Computed values

Formula  Case  Method  Remark  Energy cost of deforming the surface to its adsorbed geometry [eV]  Deformation energy of the adsorbate [eV]  ΔE_int of the deformed adsorbate and slab [eV]  Nonlocal vdW term of the adsorption energy [eV]
SiMe3(NMe2) adsorbed on Si(111), with one OH on each top Si atom  molecularly adsorbed at 0.87 per nm²  r2SCAN+rVV10  an idealized termination  0.24  0.06  -1.05  -0.37